{"compound": "MgO (magnesium monoxide)", "system": "Mg-site Au, net spin moment: 2 μB for charge +1, 1 μB for charge 0", "method": "HSE06", "remark": "the spin is unsure; such values missed their lab check", "emission width at 0 K (hole capture at charge 0) [eV]": 0.66}
{"compound": "CH₄* → CH₃* + H* step on Mo₃Si(110) with Si termination and 7.4 CH₃ per nm² preadsorbed", "system": "1.35 nm² surface supercell", "method": "RPBE//rev-vdW-DF2", "remark": "not checked against measurements; the layer rearranges into a lower form than its reference; the layer has a lower arrangement that the search missed", "reaction energy (each species adsorbed separately) [eV]": 1.58}
{"compound": "partially Cl-substituted Ge(110):H (one H per top Ge atom, 4.4 H nm⁻² exchanged for Cl)", "system": "removal of one surface atom as GeCl4(g), surface unit cell of 1.36 nm²", "method": "r2SCAN+rVV10", "remark": "not checked against measurements; an upper bound", "removal energy (at the easiest site found, with any ligands taken from the surface) [eV]": 5.49}
{"compound": "the aqueous cleavage of the Si-N bond of Si(NH2)2(OH)-N(SiH3)2 (a cluster model of silicon nitride) by H2PO4⁻", "system": "3 further explicit waters, etchant at 1 mol/L, associative path", "method": "ωB97M-V/SMD//B3LYP-D4", "remark": "this method missed its lab check; the change with temperature is unreliable; ωB97M-V's Si-N barriers are far below those from measured etch rates", "Gibbs energy barrier at 80 °C (largest rise from the reactants or any minimum reached first) [kJ/mol]": 46.2, "log10 of the Eyring rate per bond in s⁻¹ (80 °C, 1 mol/L of etchant)": 6.0, "Gibbs energy barrier at 160 °C (largest rise from the reactants or any minimum reached first) [kJ/mol]": 63.8, "log10 of the Eyring rate per bond in s⁻¹ (160 °C, 1 mol/L of etchant)": 5.3}
{"compound": "ZrAl₃ (zirconium trialuminide)", "space_group": "I4/mmm, no. 139", "system": "brittle cleavage parallel to the (100) crystallographic plane, D0_23 structure", "method": "r2SCAN", "remark": "this method missed its lab check; leaves out plastic flow and lattice trapping", "Griffith mode-I fracture toughness (lowest over the crack front's directions) [MPa m^0.5]": 0.88, "Griffith mode-I fracture toughness (highest over the crack front's directions) [MPa m^0.5]": 0.90}
{"compound": "low-cristobalite SiO₂ (101) facet terminated by single silanols at 4.9/nm²", "system": "N atom (in C4H12NO3Si; bonded to 2 C and Si; accepting an H bond from O) of the adsorbed product of the step O-SiH2(NEt2)* + O3 → O-SiH(NEt2)(OOOH)* (earlier: SiH2(NEt2)2 binds at O-H and loses NEt2 as HNEt2), adsorbed at an areal density of 0.61/nm²", "method": "HSE06 ΔSCF on r2SCAN+rVV10 geometries", "remark": "not checked against measurements; the product may have lower forms", "core-level N 1s binding-energy shift (relative to N bonded to 2 C and Si in gaseous SiH2(NEt2)2) [eV]": 0.88}
{"compound": "perovskite-type CaTiO₃/CaHfO₃ superlattice with (001) interfaces", "system": "layer thicknesses of 1 and 1 cation planes, stress-free P21 structure", "method": "r2SCAN+rVV10", "remark": "not checked against measurements", "largest displacement of O from its ideal site [Å]": 0.67}
{"compound": "InGaZnO₄ (amorphous, initially bare) after HBr adsorption to a surface coverage of 6.0 per square nanometer", "system": "removal of one surface atom as H2O(g), surface unit cell of 1.16 nm²", "method": "r2SCAN+rVV10", "remark": "not checked against measurements; a rebuilt layer, which a real surface needn't reach; an upper bound; one patch of a glass that a learned potential made", "removal energy (at the easiest site found, with any ligands taken from the surface) [eV]": 0.72}
{"compound": "initially bare monoclinic WO₃ (001) surface at a HCl coverage of 0.9 nm⁻²", "system": "surface unit cell of 1.08 nm²", "method": "RPBE//r2SCAN+rVV10", "shift of the vacuum level from the unmodified surface (against the potential deep in the slab) [eV]": 0.19}
{"compound": "amorphous In-Ga-Zn oxide (In:Ga:Zn = 1:3:2)", "system": "O atom (bonded to 1 In, 1 Ga and 2 Zn at 1.83 to 2.16 Å), defect-free, quenched sample 6", "method": "r2SCAN", "remark": "such values missed their lab check; a learned potential made the glass", "quadrupole coupling C_Q of ¹⁷O [MHz]": -2.35, "field-gradient asymmetry η": 0.75}
{"compound": "reactant complex of the gas-phase ligand exchange WH2Cp2 + AlI3 → WHCp2I + AlHI2", "system": "2S+1 = 1", "method": "r2SCAN-D4//ωB97X-D3(BJ)", "remark": "not checked against measurements", "enthalpy at 298 K relative to the separated reactants [kJ/mol]": -125.1}
{"compound": "3C-SiC (F-43m) with S on 3.12% of the Si sites (1.5×10²¹ cm⁻³)", "system": "periodic array of neutral dopants, at the undoped r2SCAN lattice, site symmetry 3m, no spin-orbit coupling", "method": "LAK on r2SCAN geometries", "remark": "not checked against measurements", "shift on doping of the lowest level into which the valence band edge splits [eV]": -0.067, "spectral weight of the lowest level into which the valence band edge splits [%]": 64, "shift on doping of the second-lowest level into which the valence band edge splits [eV]": 0.155, "spectral weight of the second-lowest level into which the valence band edge splits [%]": 27}
{"compound": "adsorbate-free Cu(111)", "system": "band of the rock of CH3 bonded to Si (the 3rd highest in wavenumber of 3 such; one mode per cell) at the reacting site after the step SiMe3(NMe2) → SiMe3* + NMe2*, 0.9 nm² supercell", "method": "rev-vdW-DF2", "remark": "such values missed their lab check in r2SCAN+rVV10; the product may have lower forms", "harmonic wavenumber [cm-1]": 671}
{"compound": "SiO2 on Si(001) (model 3)", "system": "Si atom (bonded to 1 H at 1.48 Å and 3 Si at 2.32 to 2.33 Å; bonded to the added H; 2.1 Å into the Si from the interface) at a Si vacancy with added 2 H (charge -1; spin moment 1 μB; 3.4 Å into the Si from the interface) in a stack", "method": "r2SCAN ΔSCF on HSE06 geometries", "remark": "atoms' shifts narrowly missed their lab check; one small model of the interface; the mean of any spin-split line; the frozen core made Si's shifts 12% too large in test molecules", "core-level Si 2p binding-energy shift (relative to the same atom without the defect) [eV]": -0.38}
{"compound": "the reaction Rh(Me-amd)(CO)2* → Rh(CO)2* + Me-amd* on Rh(111) precovered with 1.9 Me-amd per nm²", "system": "1.57 nm² cell, Me-amd: N,N'-dimethylacetamidinate", "method": "rev-vdW-DF2", "remark": "this method missed its lab check on clean surfaces' barriers; the saddle has no imaginary mode on a rigid slab; the saddle is mainly another motion than the bond's breaking; it binds differently on the clean surface", "energy of the transition state less that on the clean surface, both relative to the gas [eV]": 0.03}
{"compound": "HfO₂(1̄11) (monoclinic, hydroxylated, 2.3 terminal OH nm⁻² + 2.3 bridging OH nm⁻²)", "system": "surface Hf atom (bonded to 6 O, and to F of the adsorbate; 1.5 Å below the adsorbate-free surface's top heavy atom) beside reacted SF4 (split into F3S (on O) and F (on Hf)), adsorbed at an areal density of 0.76/nm²", "method": "PBEsol ΔSCF on r2SCAN+rVV10 geometries", "remark": "its lab check passed, but had no case like this; its calibration, in a metal, may not carry over; other products may be lower; less sure for a transition metal in a compound", "core-level Hf 4f7/2 binding energy (from the vacuum level of the adsorbate-free surface, calibrated to one measured line) [eV]": 21.02}
{"compound": "NH₂/NH-terminated a-Si₃N₄ (4.3 NH₂ nm⁻², 4.3 NH nm⁻²)", "system": "etch step (*N)3Si(OH) + H2O(g) → (*N)2Si(OH)2 + *NH (H2O breaking the Si-N back bond), reacting Si: initial d(Si-O) = 1.65 Å, d(Si-N) = 1.74, 1.75, 1.77 Å, 1.77 Å bond broken, 1.16 nm² supercell", "method": "HSE06-D3(BJ)//r2SCAN+rVV10", "remark": "not checked against measurements; its edge-sharing tetrahedra may be unusually reactive; one patch of a glass that a learned potential made; one site of one small amorphous model; the surface is metastable, as it has a lower form", "reaction energy (from the separated reactants to the product) [eV]": 0.71}
{"compound": "the reaction Ni(CO)* → Ni* + CO* on Si-terminated NiSi2(111) precovered with 10.4 Si per nm²", "system": "1.15 nm² cell", "method": "rev-vdW-DF2", "remark": "this method missed its lab check on clean surfaces' barriers; the surface itself rearranges", "activation barrier from the adsorbed reactant [eV]": 1.37, "reverse activation barrier from the separately adsorbed products [eV]": 0.14}
{"compound": "amorphous oxide of Ga and Zn in the atomic ratio 1:5", "system": "Zn atom (bonded to 4 O; 2.90 Å from the defect) at interstitial H (charge +1; as a hydroxyl; nearest metals Zn at 2.4 Å, Zn at 2.4 Å, Zn at 2.5 Å, Zn at 2.6 Å and Zn at 2.8 Å)", "method": "LAK on r2SCAN geometries", "remark": "such values missed their lab check; a learned potential made the glass; includes a lasting rearrangement of the glass", "quadrupole coupling C_Q of ⁶⁷Zn [MHz]": 16.7}
{"compound": "amorphous In-Ga-Zn-O (In:Ga:Zn = 5:1:3)", "system": "O atom (bonded to 2 In and 1 Zn; 3.89 Å from the defect) at an O vacancy (charge +2; the missing O was bonded to 1 In, 1 Ga and 1 Zn; nearest metals Ga at 1.8 Å, Zn at 2.1 Å, In at 2.4 Å, Zn at 3.3 Å and In at 3.4 Å)", "method": "LAK on r2SCAN geometries", "remark": "such values missed their lab check; a learned potential made the glass", "quadrupole coupling C_Q of ¹⁷O [MHz]": 3.08}
{"compound": "interstitial Au atom in organosilicate glass (SiCOH) with 25% CH₂ bridges", "system": "q = 0 e, averaged over the simulation cells", "method": "r2SCAN", "remark": "the glass is a bond-switching model", "Bader charge of Au (at the transition state of migration) [e]": -0.11, "net spin moment (at the transition state of migration) [μB]": 1, "distance from Au to its nearest atom (at the transition state of migration) [Å]": 2.29, "strain energy of the glass (at the transition state of migration) [eV]": 0.62}
{"compound": "(111) surface of TiN with a full NH overlayer where the next nitrogen layer would lie", "system": "surface Ti atom (bonded to 3 N, and to O of the adsorbate; 0.7 Å above the adsorbate-free surface's top heavy atom) beside reacted H2O2 (split into O (on Ti) and H2O (with no bond to the surface)), adsorbed at an areal density of 1.08/nm²", "method": "r2SCAN ΔSCF on r2SCAN+rVV10 geometries", "remark": "its lab check passed, but had no case like this; an idealized termination; other products may be lower", "core-level Ti 2p3/2 binding-energy shift (relative to the substrate's own line) [eV]": 0.65, "initial-state part of the Ti 2p3/2 shift (relative to the substrate's own line) [eV]": -0.88, "final-state (screening) part of the Ti 2p3/2 shift (relative to the substrate's own line) [eV]": 1.53}
{"compound": "EtSH adsorbed on AlN(0001), with OH on three in four of the top Al atoms and H2O on the rest", "system": "molecular adsorbate, areal density 1.00 nm⁻²", "method": "rev-vdW-DF2//r2SCAN+rVV10", "remark": "not checked against measurements; the slab has an unscreened polarization field; the surface is metastable, as it has a lower form", "adsorption energy (negative if bound) [eV]": -0.43}
{"compound": "HfZrO4", "space_group": "Pc", "system": "N on O's site next to Ta on Hf's site, polar orthorhombic phase, Hf and Zr in alternate (001) planes, charge -1, spin 1/2, on the O site with 2 Hf and 2 Zr at a mean 2.19 Å, about C1 symmetry, nucleus: Zr with 7 O at 2.04 to 2.25 Å, 3.46 Å from the atom with the most spin", "method": "HSE06", "remark": "not checked against measurements", "quadrupole coupling eQVzz/h of ⁹¹Zr [MHz]": -17.2, "field-gradient asymmetry η": 0.88}
{"compound": "amorphous In-Ga-Zn-O (In:Ga:Zn = 1:3:6)", "system": "O atom (bonded to 1 Ga and 2 Zn at 1.79 to 1.93 Å), quenched sample no. 5, free of defects", "method": "HSE06 on r2SCAN geometries", "remark": "such values missed their lab check; a learned potential made the glass", "quadrupole coupling C_Q of ¹⁷O [MHz]": 5.47}
{"compound": "alpha-aluminum(III) oxide", "system": "C-Cu pair (C_O–Cuᵢ), charge 0, spin 1/2, about C1 symmetry, nucleus: O with 4 Al at 1.88 to 2.14 Å and 1 Cu at 2.10 Å, 2.1 Å from the atom with the most spin", "method": "DD-PBE0 on HSE06 geometries", "isotropic ¹⁷O hyperfine coupling a [MHz]": -16.5, "axial ¹⁷O hyperfine coupling b (A∥ = a + 2b) [MHz]": -5.50, "quadrupole coupling eQVzz/h of ¹⁷O [MHz]": 2.63, "net spin on the atom (in its Voronoi cell) [electrons]": 0.027}
{"compound": "amorphous In-Ga-Zn oxide (In:Ga:Zn = 1:1:2)", "system": "O atom (bonded to 2 In and 1 Zn; 3.96 Å from the defect) at interstitial H (charge -1; as a hydroxyl; nearest metals Zn at 2.5 Å, Zn at 2.5 Å, Zn at 2.7 Å, Ga at 2.8 Å and In at 3.1 Å)", "method": "r2SCAN", "remark": "not checked against measurements; a learned potential made the glass; it may ionize in a larger cell; metals trap two of the electrons, and in HSE06 such forms are almost never as stable as charge +1; includes a lasting rearrangement of the glass; without the cell's charged background, about 0.2 eV higher per unit of positive charge; with the core hole its sign may differ", "initial-state O 1s binding-energy shift (relative to its element's mean in the defect-free film) [eV]": -0.98, "initial-state O 1s binding-energy shift (relative to the same atom without the defect) [eV]": -0.04}
{"compound": "aqueous reaction in which H₂O₂ combined with HF oxidizes the silicon–silicon bond of SiHF₂-SiH₃ (a molecular model of silicon)", "system": "stepwise oxidation by 1 molar preassociated etchant with 3 added explicit waters", "method": "PBE0-D3(BJ)/SMD//B3LYP-D4", "remark": "this method missed its lab check", "Gibbs energy barrier at 25 °C (largest rise from the reactants or any minimum reached first) [kJ/mol]": 48.3, "log10 of the Eyring rate per bond in s⁻¹ (25 °C, 1 mol/L of preassociated etchant)": 4.3}
{"compound": "bond-breaking step that turns adsorbed CH₃CCH₂ into adsorbed CH₃CCH plus hydrogen adatom on Si/Ti-terminated Ti₅Si₃(0001)", "method": "rev-vdW-DF2", "remark": "this method missed its lab check; the program warned about an electronic state; no saddle, as the path falls straight to the products", "energy of the proposed path's top above the adsorbed reactant [eV]": 0.09}
{"compound": "regular Si-Si bond near the SiO₂/Si₀.₇₅Ge₀.₂₅(001) interface with Si₀.₇₅Ge₀.₂₅ strained to Si", "system": "distance from interface 1 into the Si₀.₇₅Ge₀.₂₅: 1.6 Å", "method": "HISS", "remark": "one site in one model; shallow levels aren't counted", "stable charge across the gap of Si0.75Ge0.25 [e]": 0.00}
{"compound": "Ni₃Al (trinickel aluminide)", "space_group": "Pm3̄m, no. 221", "system": "L1_2 structure, uniaxial tension along [110], all other stress components relaxed", "method": "r2SCAN", "remark": "the same calculation in PBEsol missed its lab check", "ideal tensile strength (first peak of the true stress) [GPa]": 12.1}
{"compound": "amorphous oxide of Ga and Zn in the atomic ratio 1:2", "system": "O atom (bonded to 1 Ga and 3 Zn; 3.97 Å from the defect) at an O vacancy (charge 0; the missing O was bonded to 1 Ga and 3 Zn; nearest metals Zn at 1.4 Å, Ga at 1.7 Å, Zn at 1.9 Å, Zn at 2.4 Å and Zn at 3.4 Å)", "method": "LAK on r2SCAN geometries", "remark": "such values missed their lab check; a learned potential made the glass", "quadrupole coupling C_Q of ¹⁷O [MHz]": 2.61}